W3ZrS8 [#187] | BEEF-vdW | E_form: -0.92 eV/atom
HfPd4Ga3 [#166] | WC | E_form: -0.66 eV/atom
Ag5Pd5Sn2 [#47], ordered Pmmm structure with 33% unlike-atom pairs | r2SCAN | E_form: -0.19 eV/atom
Hg2SeTe [#59] | r2SCAN | E_form: -0.07 eV/atom
Mn2CoGe [#216] | PET-OMat-S (machine-learned potential) | E_form: -0.19 eV/atom
Co5Si [#164] | MACE-MPA-0 (machine-learned potential) | E_form: -0.14 eV/atom
Li2GeTe3 [P1] | MACE-MPA-0 (machine-learned potential) | E_form: -0.50 eV/atom
Ta3Si5C8 [#156] | PBEsol | E_form: 0.03 eV/atom
Cu3PTe4 [#215] | r2SCAN | E_form: -0.02 eV/atom
MoGaOF2 [#123] | PBEsol (remark: doubtful) | E_form: -1.45 eV/atom
Ca2Rh [#139] | OFR2 (remark: doubtful: it includes the strain energy of another functional's geometry) | E_form: -0.24 eV/atom
LaIrGe2 [#63] | PET-OMat-S (machine-learned potential) | E_form: -0.82 eV/atom
UNiC2 [P4/nmm] | HSE06 (remark: doubtful) | E_form: -0.31 eV/atom
LaScPtPdZn4 [#38] | SOGGA (remark: doubtful: it includes the strain energy of another functional's geometry) | E_form: -0.54 eV/atom
SrPdBr6 [#166] | LDA (remark: doubtful: it includes the strain energy of another functional's geometry) | E_form: -1.21 eV/atom
La2C2N4O [C2/c] | PBEsol | E_form: -1.38 eV/atom
Y2InGaAl3N7 [Cm] | PET-OMat-S+D3(BJ) (machine-learned potential) | E_form: -1.09 eV/atom
Ni7AuIn4 [#187] | r2SCAN+rVV10 (remark: doubtful: it includes the strain energy of another functional's geometry) | E_form: 0.02 eV/atom
YPd2Sn2 [#139] | PET-OMat-S (machine-learned potential) | E_form: -0.66 eV/atom
rhombohedral Lu6MoO12 | rMS-RPBEl (remark: doubtful: it includes the strain energy of another functional's geometry) | E_form: -3.06 eV/atom
Sn3MoSe2Te6 [#156] | SevenNet-0 (machine-learned potential) (remark: doubtful: it includes the strain energy of another functional's geometry) | E_form: -0.13 eV/atom
TaCr2C2 [R-3m] | MACE-MPA-0 (machine-learned potential) | E_form: -0.26 eV/atom
MgCd3Zn2Te6 [Cm] | r2SCAN | E_form: -0.63 eV/atom
GeO2 [#141] | HSE06 (remark: doubtful: two programs disagree under PBEsol) | E_form: -1.63 eV/atom [experiment: GeO2 (phase not stated): formation enthalpy = -580 kJ/mol (298 K)]